First-principles data

GGA-PBEsol run on Cu₂Al₃ [I4/mmm] finished: density of states N(E) averaged over approximately E_F ± 0.2 eV = 0.338 states/eV per atom
r²SCAN run on AgBiOTe [P4/nmm], shear strain of +0.75% between the [001] and [110] directions finished: mean nearest-neighbour (NN) spacing = 2.626 Å, minimum distance from Ag to its nearest neighbors = 2.886 Å, longest Ag bond length in the first coordination shell = 2.908 Å
HSE run on Ta₂CoP [Amm2] finished: calculated energy gap = 0.00 eV
r²SCAN+rVV10+SOC run on Ta₂AgPt₅ [P4/mmm] finished: density of states N(E) averaged over approximately E_F ± 0.2 eV = 0.324 states/eV per atom
PET-OMat-S (machine-learned potential) run on Rb₂SBr₄ [I4/mmm] finished: B_0 = 8 GPa
Stillinger-Weber (force field) run on ordered Cd₀.₂Hg₀.₄Zn₀.₄Te [I4̄m2] finished: wavenumber of the lowest-lying optical phonon at the Brillouin zone centre (negative if imaginary) = 32.59 1/cm
WC run on In2GaAlAs4 [P3m1] finished: atomic volume = 26.0 Å³/atom
r²SCAN run on ordered In₀.₅Ga₁.₅NAs [R3m] finished: density of states N(E) averaged over approximately E_F ± 0.2 eV = 0.177 states/eV per atom
r²SCAN run on ScTlSnBr₆ [P312], [11̄00] axis strained by +1.5%, remaining dimensions unchanged finished: E_strained − E_unstrained = 0.732 meV per atom, uniaxial stress (+ tensile, − compressive) = 0.428 GPa
MACE-MPA-0+D3(BJ) (machine-learned potential) run on ZnAsSe₂S [P1̄] finished: B_0 = 37 GPa
r²SCAN run on Hf₂Ge [I4/mcm], shear strain of +1.5% between the [001] and [110] directions (remark: without LO-TO splitting) finished: highest-frequency Γ mode without LO–TO splitting = 251 1/cm
rev-vdW-DF2 run on YWN3 [R3c], -3% uniaxial strain along [11-20] finished: atomic volume = 12.0 Å³/atom
r²SCAN run on CdBe₇S₅Se₃ [P3m1], under biaxial strain of +1% in the (0001) plane finished: atomic volume = 16.9 Å³/atom
HSE run on CaHfAu2 [P4/mmm] finished: calculated energy gap = 0.00 eV
HSE run on Ga₇P₂As₃Sb₂ [R3m] finished: calculated minimum direct band gap = 0.323 eV
SCAN+rVV10 run on Nb3W5 [Cmmm] finished: density of states N(E) averaged over approximately E_F ± 0.2 eV = 0.448 states/eV per atom
r²SCAN0+SOC run on ordered MgS₀.₂₅Se₀.₇₅ [R3m] finished: calculated energy gap = 4.57 eV
r²SCAN run on PbSnSe2 [P4/mmm] finished: wavenumber of the lowest-lying optical phonon at the Brillouin zone centre (negative if imaginary) = -73.03 1/cm
HISS+SOC run on Ga4PAs2Sb [I-42m], on the lattice of Al4PAs2Sb finished: calculated minimum direct band gap = 1.421 eV
BEEF-vdW run on MgCN2 [R-3m] finished: calculated energy gap = 3.92 eV
DFT-LDA run on PtIn4 [Pm-3m], on the lattice of CoIn4 finished: density of states N(E) averaged over approximately E_F ± 0.2 eV = 0.452 states/eV per atom
r²SCAN run on BaIr2Cd [R-3m] finished: ρ = 10.13 g/cm^3, mean nearest-neighbour (NN) spacing = 2.742 Å, a-axis length = 4.635 Å, unit-cell parameter c = 16.76 Å, mean Ir-site bond distance (CN = 7) = 2.719 Å
rigid-ion Morse (force field) run on Sr₃Al₂O₆ [I4/mmm] finished: wavenumber of the lowest-lying optical phonon at the Brillouin zone centre (negative if imaginary) = 80.98 1/cm
GGA-PBEsol run on Li₅PTe [P4/mmm] finished: hole effective mass m_h* harmonically averaged over directions = 0.465 m₀, shear modulus (VRH average) = 29.65 GPa, Hill-averaged Young's modulus = 69.43 GPa, single-crystal elastic constant C11 = 88.06 GPa, single-crystal elastic constant C12 = -6.32 GPa